PET-OMAD-S (machine-learned potential) gives MgMoCu$_2$ (P4/mmm) a Voigt–Reuss–Hill shear modulus of 52.32 GPa, a modulus of elasticity (Hill average) of 138.8 GPa, a single-crystal elastic constant C11 of 199.4 GPa, a single-crystal elastic constant C12 of 85.07 GPa, a single-crystal elastic constant C13 of 120.5 GPa and a single-crystal elastic constant C33 of 153.3 GPa.
PBEsol gives CsTlTeSe$_4$ (Cm) a Voigt–Reuss–Hill shear modulus of 8.64 GPa, a modulus of elasticity (Hill average) of 22.27 GPa, a Voigt-Reuss-Hill Poisson ratio ν$_{VRH}$ of 0.288, an aggregate compressional wave velocity V$_P$ of 2.215 km s⁻¹ and a shear sound speed (polycrystalline) of 1.208 km s⁻¹.
PBEsol gives FrK3F4 (Cmmm) a Voigt–Reuss–Hill shear modulus of 14.70 GPa, a modulus of elasticity (Hill average) of 37.79 GPa, a Voigt-Reuss-Hill Poisson ratio ν$_{VRH}$ of 0.286, an aggregate compressional wave velocity V$_P$ of 3.471 km s⁻¹ and a shear sound speed (polycrystalline) of 1.901 km s⁻¹.
PET-MAD-S 1.6 (machine-learned potential) gives CsNa2TaS4 (I-42m) a Voigt–Reuss–Hill shear modulus of 9.77 GPa, a modulus of elasticity (Hill average) of 25.75 GPa, a single-crystal elastic constant C11 of 44.38 GPa, a single-crystal elastic constant C12 of 19.86 GPa, a single-crystal elastic constant C13 of 14.59 GPa and a single-crystal elastic constant C33 of 31.01 GPa.
PET-OMat-S+D3(BJ) (machine-learned potential) gives Mg$_3$In$_2$Se$_6$ (R3) a Voigt–Reuss–Hill shear modulus of 14.62 GPa, a modulus of elasticity (Hill average) of 38.32 GPa, a single-crystal elastic constant C11 of 52.52 GPa, a single-crystal elastic constant C12 of 26.87 GPa, a single-crystal elastic constant C13 of 20.00 GPa and a single-crystal elastic constant C33 of 64.12 GPa.
PET-OMAD-S (machine-learned potential) predicts that WPtCu (P$\bar{6}$m2) has a Voigt–Reuss–Hill shear modulus of 98.13 GPa, a modulus of elasticity (Hill average) of 261.6 GPa, a single-crystal elastic constant C11 of 429.2 GPa, a single-crystal elastic constant C12 of 230.4 GPa, a single-crystal elastic constant C13 of 110.8 GPa and a single-crystal elastic constant C33 of 587.1 GPa.
MACE-MPA-0 (machine-learned potential) gives Pd$_5$In (P$\bar{6}$2m) a Voigt–Reuss–Hill shear modulus of 43.47 GPa, a modulus of elasticity (Hill average) of 118.4 GPa, a single-crystal elastic constant C11 of 200.8 GPa, a single-crystal elastic constant C12 of 124.2 GPa, a single-crystal elastic constant C13 of 97.48 GPa and a single-crystal elastic constant C33 of 242.1 GPa.
PET-OMat-S (machine-learned potential) predicts that Re3FeB4 (Pm) has a Voigt–Reuss–Hill shear modulus of 125.4 GPa, a modulus of elasticity (Hill average) of 331.8 GPa, a highest Γ-point phonon frequency of the simulation cell of 796.5 cm^-1, a Voigt-Reuss-Hill Poisson ratio ν$_{VRH}$ of 0.322, an aggregate compressional wave velocity V$_P$ of 5.832 km s⁻¹ and a shear sound speed (polycrystalline) of 2.986 km s⁻¹.
SevenNet-0 (machine-learned potential) gives Tl3GaP4 (Pm) a Voigt–Reuss–Hill shear modulus of 21.33 GPa, a modulus of elasticity (Hill average) of 56.74 GPa, a Voigt-Reuss-Hill Poisson ratio ν$_{VRH}$ of 0.330, an aggregate compressional wave velocity V$_P$ of 3.683 km s⁻¹, a shear sound speed (polycrystalline) of 1.855 km s⁻¹ and a Debye temperature from elastic constants of 206.4 K.
PET-OMAD-S (machine-learned potential) gives YK2BiSeS3 (Pm) a Voigt–Reuss–Hill shear modulus of 25.01 GPa, a modulus of elasticity (Hill average) of 62.19 GPa, a Voigt-Reuss-Hill Poisson ratio ν$_{VRH}$ of 0.243, an aggregate compressional wave velocity V$_P$ of 4.137 km s⁻¹, a shear sound speed (polycrystalline) of 2.410 km s⁻¹ and a Debye temperature from elastic constants of 266.7 K.
SevenNet-l3i5 (machine-learned potential) predicts that CaY$_2$Te$_3$ (P$\bar{3}$m1) has a Voigt–Reuss–Hill shear modulus of 16.88 GPa, a modulus of elasticity (Hill average) of 44.96 GPa, a single-crystal elastic constant C11 of 65.38 GPa, a single-crystal elastic constant C12 of 28.12 GPa, a single-crystal elastic constant C13 of 38.92 GPa and a single-crystal elastic constant C33 of 57.64 GPa.
PET-OMat-S (machine-learned potential) predicts that HfNbInAl (P4mm) has a Voigt–Reuss–Hill shear modulus of 40.14 GPa, a modulus of elasticity (Hill average) of 108.3 GPa, a single-crystal elastic constant C11 of 237.4 GPa, a single-crystal elastic constant C12 of 47.60 GPa, a single-crystal elastic constant C13 of 84.66 GPa and a single-crystal elastic constant C33 of 172.8 GPa.
PET-OMAD-S (machine-learned potential) predicts that Cu2Ga2SeS3 (C2) has a Voigt–Reuss–Hill shear modulus of 32.28 GPa, a modulus of elasticity (Hill average) of 85.20 GPa, a highest Γ-point phonon frequency of the simulation cell of 341.0 cm^-1, an enthalpy of mixing ΔH$_{mix}$ from the I$\bar{4}$2d end members CuGaSe$_2$ and CuGaS$_2$ of 3.946 meV per atom, a Voigt-Reuss-Hill Poisson ratio ν$_{VRH}$ of 0.320 and an aggregate compressional wave velocity V$_P$ of 5.025 km s⁻¹.
PBEsol gives InAl2PN2 (P3m1) a Voigt–Reuss–Hill shear modulus of 49.49 GPa, a modulus of elasticity (Hill average) of 130.9 GPa, a single-crystal elastic constant C11 of 194.6 GPa, a single-crystal elastic constant C12 of 84.63 GPa, a single-crystal elastic constant C13 of 73.52 GPa and a single-crystal elastic constant C33 of 259.4 GPa.
PET-OMAD-S (machine-learned potential) gives V$_3$Ni (Pm$\bar{3}$n) a Voigt–Reuss–Hill shear modulus of 101.8 GPa, a modulus of elasticity (Hill average) of 261.2 GPa, a single-crystal elastic constant C11 of 367.0 GPa, a single-crystal elastic constant C12 of 117.6 GPa, a single-crystal elastic constant C44 of 88.83 GPa and a Voigt-Reuss-Hill Poisson ratio ν$_{VRH}$ of 0.283.
SevenNet-0 (machine-learned potential) predicts that ScV$_2$Al$_4$ (I4/mmm) has a Voigt–Reuss–Hill shear modulus of 39.15 GPa, a modulus of elasticity (Hill average) of 106.0 GPa, a single-crystal elastic constant C11 of 180.6 GPa, a single-crystal elastic constant C12 of 111.2 GPa, a single-crystal elastic constant C13 of 84.76 GPa and a single-crystal elastic constant C33 of 171.7 GPa.
PET-MAD-S 1.6 (machine-learned potential) gives Cd$_2$SbI (I$\bar{4}$2d) a Voigt–Reuss–Hill shear modulus of 7.37 GPa, a modulus of elasticity (Hill average) of 20.18 GPa, a single-crystal elastic constant C11 of 28.83 GPa, a single-crystal elastic constant C12 of 22.84 GPa, a single-crystal elastic constant C13 of 22.48 GPa and a single-crystal elastic constant C33 of 39.60 GPa.
PET-OMat-S (machine-learned potential) gives MoNi$_3$Zn$_2$ (P4/mmm) a Voigt–Reuss–Hill shear modulus of 73.98 GPa, a modulus of elasticity (Hill average) of 193.9 GPa, a single-crystal elastic constant C11 of 287.0 GPa, a single-crystal elastic constant C12 of 93.18 GPa, a single-crystal elastic constant C13 of 144.2 GPa and a single-crystal elastic constant C33 of 202.8 GPa.
PET-OMAD-S (machine-learned potential) gives WTa$_2$Pt (P4/mmm) a Voigt–Reuss–Hill shear modulus of 75.32 GPa, a modulus of elasticity (Hill average) of 205.2 GPa, a single-crystal elastic constant C11 of 351.5 GPa, a single-crystal elastic constant C12 of 161.7 GPa, a single-crystal elastic constant C13 of 225.9 GPa and a single-crystal elastic constant C33 of 310.5 GPa.
PET-MAD-S 1.6 (machine-learned potential) gives YAgSSe (R-3m) a Voigt–Reuss–Hill shear modulus of 14.26 GPa, a modulus of elasticity (Hill average) of 39.97 GPa, an energy relative to the P21 phase of 35.87 meV per atom, a Voigt-Reuss-Hill Poisson ratio ν$_{VRH}$ of 0.401, an aggregate compressional wave velocity V$_P$ of 3.983 km s⁻¹ and a shear sound speed (polycrystalline) of 1.618 km s⁻¹.
SevenNet-0 (machine-learned potential) gives VIr$_7$ (Fm$\bar{3}$m) a Voigt–Reuss–Hill shear modulus of 71.78 GPa, a modulus of elasticity (Hill average) of 199.8 GPa, a single-crystal elastic constant C11 of 362.3 GPa, a single-crystal elastic constant C12 of 281.0 GPa, a single-crystal elastic constant C44 of 105.0 GPa and a Voigt-Reuss-Hill Poisson ratio ν$_{VRH}$ of 0.392.
GFN1-xTB (tight binding) gives InAl5P6 (C222) a Voigt–Reuss–Hill shear modulus of 33.39 GPa, a modulus of elasticity (Hill average) of 86.38 GPa, a Voigt-Reuss-Hill Poisson ratio ν$_{VRH}$ of 0.293, an estimated Vickers hardness (empirical correlation) of 5.042 GPa, an aggregate compressional wave velocity V$_P$ of 6.501 km s⁻¹ and a shear sound speed (polycrystalline) of 3.515 km s⁻¹.
PBEsol predicts that In$_2$AlAs$_2$Sb (P3m1) has a Voigt–Reuss–Hill shear modulus of 25.79 GPa, a modulus of elasticity (Hill average) of 66.70 GPa, a single-crystal elastic constant C11 of 90.55 GPa, a single-crystal elastic constant C12 of 36.67 GPa, a single-crystal elastic constant C13 of 31.36 GPa and a single-crystal elastic constant C33 of 103.7 GPa.
PET-OMat-S+D3(BJ) (machine-learned potential) predicts that H$_2$GaBr$_5$ (P1) has a Voigt–Reuss–Hill shear modulus of 5.16 GPa, a modulus of elasticity (Hill average) of 12.38 GPa and a Voigt-Reuss-Hill Poisson ratio ν$_{VRH}$ of 0.199.